Simulation summary

Calculations on Se-substituted GaSb (F-43m, Sb-site dopant fraction 6.25%, dopant concentration 1.1×10²¹ cm⁻³) (non-SOC calculation, ordered array of charge-neutral dopants, undoped r2SCAN+rVV10 cell parameters) with LAK on r2SCAN geometries (remark: the same calculation in HSE06 missed its lab check; the sampled k-points may miss some valleys) yield an upward shift of the absorption onset energy (pristine host, same electron density, uniform neutralising background) of 0.605 eV, a Drude effective mass of the pure host with as many conduction electrons on a homogeneous positive background of 0.211 m0 and an unscreened Drude plasma energy with the dopants replaced by jellium at the same free-electron density of 2.68 eV.

Calculations on γ-InSe:Cl (R3m) with 3.12% of Se replaced by Cl (5.3 × 10^20 cm^-3) (bulk layered compound, periodically repeated neutral dopant, 3-fold In-coordinated site in the top half of its layer along z, undoped r2SCAN+rVV10 lattice parameters, scalar-relativistic) with TASK on r2SCAN+rVV10 geometries (remark: the same calculation in HSE06 missed its lab check; the sampled k-points may miss some valleys) yield an upward shift of the absorption onset energy (pristine host, same electron density, uniform neutralising background) of 0.813 eV, a Drude effective mass of the pure host with as many conduction electrons on a homogeneous positive background of 0.392 m0 and an unscreened Drude plasma energy with the dopants replaced by jellium at the same free-electron density of 1.37 eV.

Calculations on cubic ZnS (F-43m) with Cl on 3.12% of the S sites (8.0×10²⁰ cm⁻³) (periodic array of neutral dopants, at the undoped r2SCAN lattice, no spin-orbit coupling) with r2SCAN (remark: the same calculation in HSE06 missed its lab check; the sampled k-points may miss some valleys) yield an upward shift of the absorption onset energy (pristine host, same electron density, uniform neutralising background) of 1.101 eV, a Drude effective mass of the pure host with as many conduction electrons on a homogeneous positive background of 0.454 m0 and an unscreened Drude plasma energy with the dopants replaced by jellium at the same free-electron density of 1.56 eV.

Calculations on P-4m2 GaAlAs₂ with 6.8×10²⁰ Si atoms/cm³ occupying 6.25% of the Al positions (periodically doped ordered alloy, neutral impurities, r2SCAN cell parameters from before doping, excluding SOC) with HSE06 on r2SCAN geometries (remark: this method missed its lab check; the sampled k-points may miss some valleys) yield an upward shift of the absorption onset energy (pristine host, same electron density, uniform neutralising background) of 0.335 eV, a Drude effective mass of the pure host with as many conduction electrons on a homogeneous positive background of 0.323 m0 and an unscreened Drude plasma energy with the dopants replaced by jellium at the same free-electron density of 1.71 eV.

With HSE06 on r2SCAN geometries, we obtain for InAs (F-43m) with Sn on 6.25% of the As sites (1.1×10²¹ cm⁻³) (periodic array of neutral dopants, at the undoped r2SCAN+rVV10 lattice, no spin-orbit coupling) (remark: this method missed its lab check) an optical band gap widening of 0.411 eV.

With LAK on r2SCAN geometries, we obtain for InN (space group P63mc) with 2.78% Si occupancy of the In sites (8.9×10²⁰ Si atoms per cm³) (neutral dopants arranged periodically, fixed undoped r2SCAN cell, without spin-orbit interaction) (remark: the same calculation in HSE06 missed its lab check) an increase in the optical gap ΔE_g,opt (undoped host, rigid bands, equal electron density) of 1.673 eV, an electron optical mass (pristine host, rigid-band model, same carrier concentration) of 0.413 m0 and an unscreened plasmon energy of the undoped host at matched electron density in the rigid-band approximation (RBA) of 1.72 eV.

Calculations on InGaZnO4 (R3m) with Ta on 4% of the Ga sites (4.9×10²⁰ cm⁻³) (crystal with Ga and Zn in separate layers, periodic array of neutral dopants, at the undoped r2SCAN lattice, no spin-orbit coupling) with r2SCAN (remark: the same calculation in HSE06 missed its lab check) yield an increase in the optical gap ΔE_g,opt (undoped host, rigid bands, equal electron density) of 1.141 eV, an electron optical mass (pristine host, rigid-band model, same carrier concentration) of 0.415 m0 and an unscreened plasmon energy of the undoped host at matched electron density in the rigid-band approximation (RBA) of 1.81 eV.

Calculations on substitutionally In-doped w-CdSe (P6₃mc), In_Cd at 2.78% site fraction of the Cd sublattice, 4.9×10²⁰ cm⁻³ (non-SOC calculation, ordered array of charge-neutral dopants, undoped r2SCAN+rVV10 cell parameters) with HSE06 on r2SCAN geometries (remark: this method missed its lab check) yield an increase in the optical gap ΔE_g,opt (undoped host, rigid bands, equal electron density) of 1.262 eV, an electron optical mass (pristine host, rigid-band model, same carrier concentration) of 0.315 m0 and an unscreened plasmon energy of the undoped host at matched electron density in the rigid-band approximation (RBA) of 1.46 eV.